DFT results

formula & space group & case & method & result \\
\hline
HfZr3O8 & Amm2 & -2% biaxial strain in the (001) plane & GGA-PBE & maximum first-shell bond length around zirconium 2.057 Å; relative change in the (001) interplanar spacing 0.977 % \\
ZrTi$_3$O$_8$ & C222 & (010) in-plane biaxial strain of +1.5% & GGA-PBE & maximum first-shell bond length around zirconium 2.114 Å; relative change in the (010) interplanar spacing -2.010 % \\